Relaxed structures from a DFT study of these cases:
- atomic B on the Si/Ti-terminated Ti5Si3(0001) surface; 2.1 B atoms/nm²
- subsurface interstitial B under the Si/Ti-terminated Ti5Si3(0001) surface; 2.1 B atoms/nm²
- inward diffusion of B at the Si/Ti-terminated Ti5Si3(0001) surface; 2.1 B atoms/nm²
- outward diffusion of B at the Si/Ti-terminated Ti5Si3(0001) surface; 2.1 B atoms/nm²
- the transition state for diffusion of B into the Si/Ti-terminated Ti5Si3(0001) surface; 2.1 B atoms/nm²

They can include metastable forms, forms that only their symmetry keeps from distorting, and reference structures, such as a clean host or a free molecule. Many lattices were held, and may come from another functional. Learned potentials proposed many of the starting structures, and made any amorphous part.

A slab (1 B, 18 Si and 28 Ti atoms), relaxed in rev-vdW-DF2 with the first 16 atoms held:
47
Lattice="7.4436 0 0 -3.7218 6.4463 0 0 0 26.3" pbc="T T F"
Si 2.915 0 5.5
Ti 5.585 0 5.5
Ti 0.929 1.609 5.5
Si -1.458 2.524 5.5
Si 2.264 3.922 5.5
Ti -2.793 4.837 5.5
Ti 3.722 2.149 6.776
Ti 0 4.298 6.776
Ti 1.858 0 8.052
Si 4.529 0 8.052
Ti -0.929 1.609 8.052
Si 1.458 2.524 8.052
Si -2.264 3.922 8.052
Ti 2.793 4.837 8.052
Ti 3.722 2.149 9.328
Ti 0 4.298 9.328
Si 2.925 0.001 10.606
Ti 0.923 1.596 10.598
Si -1.46 2.529 10.597
Si 2.259 3.913 10.606
Ti -2.798 4.847 10.618
Ti 1.878 6.444 10.598
Ti 3.728 2.153 11.876
Ti -0.007 4.294 11.876
Si 1.465 2.526 13.136
Si 0.802 6.441 13.136
Ti -0.926 1.604 13.151
Si -2.262 3.917 13.188
Ti 2.795 4.838 13.157
Ti -1.866 6.445 13.157
Ti 3.729 2.137 14.444
Ti 0.007 4.285 14.444
Ti 0.938 1.568 15.612
Ti 1.896 6.418 15.612
Si -1.447 2.506 15.702
Si 2.238 3.873 15.726
Ti -2.809 4.865 15.748
Si -0.751 6.445 15.726
Ti 3.861 2.262 17.187
Ti -0.168 4.233 17.187
Ti 2.009 0.103 18.1
Ti -0.691 1.197 18.104
Ti 2.627 4.758 18.1
Si 1.455 2.515 18.161
Si 0.816 6.443 18.16
Si -2.391 4.14 18.539
B -3.384 5.86 19.134

A slab (1 B, 18 Si and 28 Ti atoms), relaxed in rev-vdW-DF2 with the first 16 atoms held:
47
Lattice="7.4436 0 0 -3.7218 6.4463 0 0 0 26.3" pbc="T T F"
Si 2.915 0 5.5
Ti 5.585 0 5.5
Ti 0.929 1.609 5.5
Si -1.458 2.524 5.5
Si 2.264 3.922 5.5
Ti -2.793 4.837 5.5
Ti 3.722 2.149 6.776
Ti 0 4.298 6.776
Ti 1.858 0 8.052
Si 4.529 0 8.052
Ti -0.929 1.609 8.052
Si 1.458 2.524 8.052
Si -2.264 3.922 8.052
Ti 2.793 4.837 8.052
Ti 3.722 2.149 9.328
Ti 0 4.298 9.328
Si 2.924 0 10.604
Ti 5.598 0 10.606
Ti 0.923 1.599 10.606
Si -1.462 2.532 10.604
Si 2.26 3.914 10.604
Ti -2.799 4.848 10.606
Ti 3.722 2.149 11.878
Ti 0 4.297 11.878
Ti 1.853 0 13.158
Si 4.522 0 13.151
Ti -0.926 1.604 13.158
Si 1.461 2.529 13.151
Si -2.261 3.916 13.151
Ti 2.796 4.841 13.158
Ti 3.722 2.148 14.446
Ti 0 4.297 14.446
Ti 0.917 1.588 15.641
Ti -2.804 4.857 15.641
Ti 1.887 6.446 15.641
Si -1.473 2.551 15.734
Si 2.249 3.894 15.734
Si -0.776 6.446 15.734
Ti 3.722 2.148 17.154
Ti 0 4.297 17.154
Ti -0.904 1.565 18.129
Ti 2.818 4.88 18.129
Ti -1.914 6.446 18.129
Si 1.467 2.541 18.217
Si -2.254 3.904 18.217
Si 0.787 6.446 18.217
B -3.722 6.445 19.203

A slab (1 B, 18 Si and 28 Ti atoms), relaxed in rev-vdW-DF2 with the first 16 atoms held:
47
Lattice="7.4436 0 0 -3.7218 6.4463 0 0 0 26.3" pbc="T T F"
Si 2.915 0 5.5
Ti 5.585 0 5.5
Ti 0.929 1.609 5.5
Si -1.458 2.524 5.5
Si 2.264 3.922 5.5
Ti -2.793 4.837 5.5
Ti 3.722 2.149 6.776
Ti 0 4.298 6.776
Ti 1.858 0 8.052
Si 4.529 0 8.052
Ti -0.929 1.609 8.052
Si 1.458 2.524 8.052
Si -2.264 3.922 8.052
Ti 2.793 4.837 8.052
Ti 3.722 2.149 9.328
Ti 0 4.298 9.328
Si 2.92 0 10.598
Ti 0.921 1.595 10.587
Si -1.461 2.53 10.599
Si 2.258 3.913 10.612
Ti 4.641 4.846 10.606
Ti 1.876 6.445 10.606
Ti 3.727 2.144 11.871
Ti -0.009 4.3 11.874
Ti 6.515 1.594 13.148
Si 1.457 2.526 13.121
Ti -1.875 6.442 13.149
Si 4.517 -0.001 13.17
Si 5.177 3.913 13.167
Ti 2.79 4.84 13.18
Ti 3.7 2.152 14.432
Ti 0.006 4.28 14.426
Ti 0.897 1.582 15.623
Si 2.918 0.01 15.688
Si 5.954 2.516 15.66
Ti 4.622 4.838 15.719
Si 2.25 3.872 15.75
Ti 1.846 6.415 15.758
Ti -0.054 4.277 17.035
Ti 3.792 2.196 17.177
Ti 1.733 0.08 18.071
Ti 6.502 1.569 18.067
Si 1.453 2.537 18.13
Ti 2.713 4.842 18.151
Si 4.415 0.013 18.404
Si -2.288 4.01 18.454
B -0.652 5.076 18.932

A slab (1 B, 18 Si and 28 Ti atoms), relaxed in rev-vdW-DF2 with the first 16 atoms held:
47
Lattice="7.4436 0 0 -3.7218 6.4463 0 0 0 26.3" pbc="T T F"
Si 2.915 0 5.5
Ti 5.585 0 5.5
Ti 0.929 1.609 5.5
Si -1.458 2.524 5.5
Si 2.264 3.922 5.5
Ti -2.793 4.837 5.5
Ti 3.722 2.149 6.776
Ti 0 4.298 6.776
Ti 1.858 0 8.052
Si 4.529 0 8.052
Ti -0.929 1.609 8.052
Si 1.458 2.524 8.052
Si -2.264 3.922 8.052
Ti 2.793 4.837 8.052
Ti 3.722 2.149 9.328
Ti 0 4.298 9.328
Si 2.92 0 10.613
Ti 5.6 0 10.591
Ti 0.922 1.597 10.592
Si -1.46 2.528 10.612
Si 2.262 3.918 10.612
Ti -2.8 4.849 10.592
Ti 3.721 2.149 11.879
Ti 0 4.297 11.879
Ti 1.826 0 13.169
Si 4.493 -0.001 13.181
Ti -0.913 1.581 13.169
Si 1.476 2.556 13.183
Si -2.246 3.89 13.181
Ti 2.809 4.865 13.169
B 0 -0.001 14.441
Ti 3.723 2.147 14.459
Ti -0.001 4.298 14.459
Ti 0.901 1.559 15.738
Si 5.96 2.569 15.736
Si 2.238 3.876 15.733
Ti 4.622 4.885 15.738
Si -0.754 6.446 15.737
Ti 1.92 6.445 15.737
Ti 3.72 2.148 17.2
Ti 0 4.295 17.2
Ti 6.493 1.644 18.152
Ti 2.771 4.798 18.152
Ti -1.822 6.444 18.152
Si 1.433 2.481 18.312
Si 5.155 3.961 18.31
Si 0.853 6.444 18.309

A slab (1 B, 18 Si and 28 Ti atoms), relaxed in rev-vdW-DF2 with the first 16 atoms held:
47
Lattice="7.4436 0 0 -3.7218 6.4463 0 0 0 26.3" pbc="T T F"
Si 2.915 0 5.5
Ti 5.585 0 5.5
Ti 0.929 1.609 5.5
Si -1.458 2.524 5.5
Si 2.264 3.922 5.5
Ti -2.793 4.837 5.5
Ti 3.722 2.149 6.776
Ti 0 4.298 6.776
Ti 1.858 0 8.052
Si 4.529 0 8.052
Ti -0.929 1.609 8.052
Si 1.458 2.524 8.052
Si -2.264 3.922 8.052
Ti 2.793 4.837 8.052
Ti 3.722 2.149 9.328
Ti 0 4.298 9.328
Si 2.922 0 10.603
Ti 5.598 0 10.607
Ti 0.923 1.599 10.607
Si -1.461 2.53 10.603
Si 2.261 3.916 10.603
Ti -2.799 4.848 10.607
Ti 3.722 2.149 11.873
Ti 0 4.297 11.873
Ti 1.852 0 13.158
Si 4.525 0 13.156
Ti -0.927 1.604 13.159
Si 1.458 2.526 13.157
Si -2.263 3.919 13.157
Ti 2.795 4.842 13.159
Ti 3.722 2.148 14.433
Ti 0 4.297 14.433
Si 2.975 0 15.747
Ti 5.618 -0.001 15.68
Ti 0.912 1.581 15.679
Si -1.488 2.576 15.747
Si 2.234 3.869 15.748
Ti 4.634 4.865 15.68
B 0 0 17.001
Ti 3.722 2.148 17.149
Ti -0.001 4.298 17.149
Ti 1.824 0 18.148
Ti -0.912 1.58 18.148
Ti 2.81 4.867 18.148
Si 4.532 0 18.279
Si 1.456 2.522 18.277
Si -2.266 3.925 18.28
